First-principles data

Within optB88-vdW, NaLiNb2S4 in P-3m1 is found to have an electron band mass of 0.61 m0.
Within hybrid DFT (HSE06), Ba₂SiSe₅ in Cm is found to have an electron band mass of 1.00 m0.
CaLa2O4 in Fd-3m was studied in DFT (r2SCAN), where its electron band mass equals 0.89 m0.
Ga5P2As3 in Imm2 was studied in vdW-DF-C09, where its electron band mass equals 0.06 m0.
Within HSE12+SOC, Hg₃CdS₃Te in R3m is found to have an electron band mass of 0.07 m0.
VCu₂LiSeS₃ in Cm was studied in DFT-LDA (remark: doubtful), where its electron band mass equals 2.45 m0.
Within TPSS, BaH₂CdO₂Cl₂ in P3m1 is found to have an electron band mass of 0.48 m0.
Within r2SCAN+D3(BJ)-ATM, yttrium indium oxide in Cm is found to have an electron band mass of 0.35 m0.